DFT results

| formula | space group | system | functional | remark | result |
|---|---|---|---|---|---|
| Fe_5/SiO2(101) (α-cristobalite, 2.4 OSiMe3 nm⁻², 2.4 OH nm⁻²) | - | lowest-lying isomer found, unreacted with the support | GGA-PBEsol | the same calculation in r2SCAN+rVV10 missed its lab check; may include a change of the surface itself; an atom lies within the surface; includes the cost of raising sunken adatoms to the surface; rests on an intact structure that is metastable against reacting with the surface | energy per atom to break the cluster up completely into isolated adatoms on the surface 2.45 eV; detachment energy of one atom to an isolated adatom 2.78 eV |
| a-InGaZnO (In:Ga:Zn = 2:1:2) | - | In atom (neighbours O at 2.10, 2.14 and 2.17 Å; nearest metal Ga at 2.96 Å; 1.73 Å from the defect) with the most spin in its sphere at an O vacancy holding one H (charge 0; as H on metal; the missing O was bonded to 2 In and 1 Ga; nearest metals Ga at 1.6 Å, In at 1.7 Å, Ga at 3.3 Å, In at 3.4 Å and Zn at 3.5 Å) | HSE06 on r²SCAN geometries | a learned potential made the glass; it may ionize in a larger cell; this form is never the stable one in HSE06 | local s spin magnetization inside the PAW sphere 0.224 electrons; p contribution to the atom's net spin in its projector augmented-wave (PAW) sphere 0.088 electrons; d contribution to the atomic spin moment inside the PAW sphere 0.001 electrons |
| SiMe3Cl adsorbed on Ge(111), with one H on each top Ge atom | - | associative (non-dissociative) adsorption at 0.80 nm⁻² | rev-vdW-DF2//r²SCAN+rVV10 | not checked against measurements | binding energy to the surface (negative if bound) -0.27 eV |
| zinc-blende GaP | - | Cd_Ga–Mg_Ga center, charge -1, spin 1/2, about Cs symmetry, nucleus: Mg with 4 P at 2.45 to 2.49 Å, part of the defect, 2.49 Å from the atom with the most spin | r²SCAN on HSE06 geometries | - | ²⁵Mg NQCC 5.02 MHz; Voronoi spin population of the atom 0.025 electrons |
| cleavage of the Si-O bond of Si(OH)2-O by HF with H3PO4 in aqueous solution, ring Si(OH)2O(SiH2O) (cluster model of strained SiO2) | - | extra explicit H2O: 3, etchant: 1 mol/L, preassociated, mechanism: associative | LC-ωPBE-D3(BJ)/SMD//B3LYP-D4 | this method missed its lab check | Gibbs energy change ΔG for forming the prereaction complex from the separated reactants at 25 °C 12.7 kJ mol⁻¹; relative Gibbs energy of TS1 (Si-F bond forming and H transfer, 25 °C, separated reactants taken as zero) 22.4 kJ mol⁻¹; free energy of the adduct intermediate relative to the isolated reactants at 25 °C -20.1 kJ mol⁻¹; ΔG(separated reactants → product complex) at 25 °C -93.9 kJ mol⁻¹ |
| a regular As-As bond with added 2 H near the interface of Al2O3 on As-terminated GaAs(001) | - | 1.0 Å into the GaAs from interface 1, the upper As-terminated (001) face of GaAs against Al2O3 | HSE06 | one site in one model; not checked against measurements | total detachment energy of 2 H to free atoms at unchanged charge state 0 4.37 eV; binding energy of 2 H atoms with respect to free atoms, positive for bound, Fermi level at the GaAs valence-band edge 4.37 eV; energy gained on binding 2 isolated hydrogen atoms, Fermi level at mid-gap of GaAs 4.37 eV; binding energy relative to 2 free H atoms (positive if bound), Fermi level at the CBM of GaAs 4.37 eV |
| bare m-HfO2(001) surface | - | surface Hf atom (bonded to 6 O, and to O of the adsorbate; 1.1 Å below the adsorbate-free surface's top heavy atom) beside intact adsorbed hexafluoroacetylacetone (enol), surface coverage 0.95 nm⁻² | r²SCAN ΔSCF on r²SCAN+rVV10 geometries | its lab check passed, but had no case like this; the surface is metastable, as it has a lower form; at best metastable, as a reacted form is lower; a bond of the surface opens; less sure for a transition metal in a compound | Hf 4f7/2 chemical shift referenced to the substrate's own Hf 4f7/2 line 0.16 eV; initial-state term of ΔEB(Hf 4f7/2) relative to the substrate line 0.03 eV; Hf 4f7/2 core-level shift from the substrate line (final-state part only) 0.13 eV |
| the gas-phase protolysis Ga(CH3)2I + HI → Ga(CH3)I2 + CH4 | - | - | ωB97X-D3(BJ) | - | entropy change of the reaction at 298 K and 1 bar -8.8 J/(mol K); ΔZPE of reaction 11.4 kJ mol⁻¹ |
| added cobalt atom in amorphous SiO2 of normal density made by bond switching | - | q = +3, ensemble mean over amorphous models, lowest-energy site in each | r²SCAN | this method missed its lab check; the glass is a bond-switching model; charge or spin leaves the guest in some cells | distance from Co to its nearest neighbor 1.84 angstrom |
| a-InGaZnO (In:Ga:Zn = 5:1:6) | - | O atom (of a hydroxyl; neighbours In at 2.06 Å (which has 6 O), In at 2.42 Å (5 O); H at 0.983 Å; 0.98 Å from the defect) at interstitial H (charge +1; as a hydroxyl; nearest metals Ga at 2.4 Å, In at 2.6 Å, Zn at 2.9 Å, In at 3.1 Å and In at 3.2 Å), broadening width 1 eV, energies corrected to reproduce the experimental peak in ZnO | r²SCAN with a full core hole | such values missed their lab check; a learned potential made the glass | photon energy at which the O K-edge absorption cross section first reaches 0.25 Mb 532.50 eV; O K-edge XAS centroid (528–548 eV) 539.12 eV; energy position of peak 1 of 3 in the O K-edge X-ray absorption near-edge structure 533.6 eV; O K-edge photoabsorption peak location (no. 2 of 3) 538.1 eV; energy of the 3rd of 3 peaks in the O K-edge XAS spectrum 544.1 eV |
| unmodified nickel (111) | - | ordered monolayer of the alcohol C8H18O (R-OH → RO* + ½ H2, R = octyl), grafting density 5.5 molecules/nm², 2 per simulation cell | rev-vdW-DF2 | not checked against measurements | reaction energy per molecule relative to the uncoated surface and gas-phase molecules (negative = favorable) -1.02 eV; areal reaction energy ΔE/A (uncoated surface and gas as reference, ΔE < 0 favorable) -5.6 eV/nm²; bare-surface work function Φ0 5.38 eV |
| wurtzite AlN | P63mc | O on N's site next to Y on Al's site, charge -1, C1 but nearly Cs symmetry, atom: the defect's O, with 3 Al and 1 Y as neighbours | r²SCAN | - | ωE (stiffest axis, all other atoms clamped) 752 cm⁻¹; ν̃_E (intermediate-stiffness axis, all other atoms fixed) 553 cm⁻¹; ν̃_E (softest axis, all other atoms fixed) 474 cm⁻¹ |
| fluorinated wurtzite ZnO(10-10), with 11.9 F per nm² | - | ligand transfer F* + SiF3Cl → Cl* + SiF4, which hands Cl to a top Zn atom (originally bonded to 4 F and 1 O), 1.34 nm² cell | ωB97M-V//r²SCAN+rVV10 | r2SCAN+rVV10 missed its lab check on barriers; a higher saddle may lie on the way; other bonds change too; the saddle covers only a later part of the step; the saddle may be that of another motion; the surface is metastable, as it has a lower form | Ea (relative to an intermediate) 0.65 eV; ETS − E_separated reactants -0.37 eV |
| 2H-WSe2 | P63/mmc, #194 | Ta_W–H_i center, 2H, lattice fixed at experiment, q = 0, C2v | RPBE | - | interatomic distance d_H–W from the defect H, averaged over 2 adjacent W atoms 1.897 angstrom |
| single Zn adatom on Si(100)-(2×1), with one OH and one H on each dimer, and every OH on the same side of the row | - | - | r²SCAN+rVV10 | this method missed its lab check on metal adatoms | adsorption energy from the free atom, in one structure with a surface group's bond to H opened -1.008 eV |
| one-layer MoS2 with 2.9 S atoms per nm² replaced by F | - | recoil ejection of MoF from the surface, collective outward-normal kick to MoF including bridging ligands, 3 Mo-S, 2 Mo-F and 1 F-Mo surface bonds, Mo 1.51 Å below the highest atom, 1.40 nm² cell, 0 K | r²SCAN molecular dynamics | not checked against measurements; it probably has to squeeze past another atom; the threshold for a recoil of one of its atoms alone could be quite different | Eth for ejection of Mo as MoF2 11.0 eV |
| corundum (Al2O3) | - | C_O–Ge_Al center, charge +1, spin 1, about C1 symmetry, nucleus: Al with 5 O at 1.84 to 1.97 Å and 1 C at 1.98 Å, 1.98 Å from the atom with the most spin | PBEsol on HSE06 geometries | - | aluminum-27 nuclear quadrupole coupling eQV_zz/h -5.71 MHz; Voronoi spin population of the atom 0.045 electrons |
| bixbyite In2O3 | Ia-3 | N on O's site next to interstitial H, net spin 1 μB at charge +3 and 0 μB at charge +2, in a metastable form at charge +3 | HSE06 + one-dimensional multiphonon theory | it has rearranged away from the named sites; one charge is never the lowest (negative U); the pair isn't bound at some charges; one vibration describes it poorly; other routes probably dominate; depends on where the coupling is taken; such values missed their lab check badly, and real capture can be far faster | electron capture cross section by direct multiphonon emission at 300 K for the defect in charge state +3 5.1e-16 cm²; electron capture cross section by direct multiphonon emission at 150 K for the defect in charge state +3 3.7e-16 cm²; electron capture cross section by direct multiphonon emission at 450 K for the defect in charge state +3 6.3e-16 cm²; direct multiphonon rate coefficient for electron capture at T = 300 K into the defect with initial charge q = +3 1.3e-08 cm³/s; Eσ for electron capture near 300 K, initial charge state q = +3 0.02 eV |
| ZnSe (F-43m) with As on 6.25% of the Se sites (1.4×10²¹ cm⁻³) | - | periodic array of neutral dopants, at the undoped r2SCAN lattice, no spin-orbit coupling | r²SCAN | not checked against measurements | depth of EF below the valence-band edge for rigid undoped-host bands with the same hole count 0.225 eV; DOS at the Fermi level in the rigid-band approximation (undoped host, same hole density) 9.5e+21 per eV per cm³ |
| cubic Y2O3 | Ia-3, #206 | point defect Ca_Y, Y site with O coordination number 6 and average bond distance 2.28 Å, supercell moment 1 μB for charge 0, 0 μB for charge -1 | HSE06 | the same atoms are lower as another defect; the host also self-traps holes; from an extrapolated curve; such barriers missed their lab check, and real ones can be far lower | classical hole capture barrier at charge -1 from the configuration coordinate diagram 0.04 eV; Marcus barrier for hole capture in charge state -1 0.06 eV |
| bilayer of α-In2Se3-type In2Te3 (fourfold side up) on α-In2Se3-type In2Te3 (fourfold side down) in AbBcA BcAaB stacking | - | site order: bottom to top, uppercase = anion | HSE06 on r²SCAN+rVV10 geometries | not checked against measurements; a layer's own planes slip at some shifts, so it may keep its form only by symmetry | computed E_gap 1.07 eV |
| CoSi2 | Fm-3m, #225 | decohesion at a (111) layer of germanium atoms substituting for silicon, C1 fluorite type, Ge density 2.05 nm⁻² (1/4 planar primitive cells), cell kept neutral, split between atomic planes 1.53 Å apart, Si as the outermost layer on each side | r²SCAN+rVV10 on r²SCAN geometries | not checked against measurements | change in rigid work of separation per Ge atom relative to the pure crystal -0.72 eV; ideal cleavage strength (rigid separation, estimated at the opening where the r2SCAN stress peaks) 29.6 GPa; relative change in cohesive strength vs. the pure crystal (estimated at the r2SCAN peak-stress separation) -6.9 % |
| GaN(10-10) passivated by one NH2 on each outermost Ga and one H on each outermost N, after replacing 2.0 NH2 per nm² by F | - | A = 0.99 nm² per surface cell | r²SCAN+rVV10 | - | number of back bonds broken in the simulation cell 0 |
| zinc-doped tetragonal Hf0.5Zr0.5O2 (space group P42/nmc) with Zn on 3.12% of its cation sites and compensating vacancies on 1.56% of its O sites | - | εxx = εyy = +2% referred to the polar phase's (111) plane, this phase's own lowest-energy orientation, one SQS realization, Zr16Hf15ZnO63 | r²SCAN+rVV10 | this method missed its lab check; the tetragonal cell is distorted, and is tetragonal only on average | ΔE relative to the polar Pca2_1 film 11.0 meV per formula unit |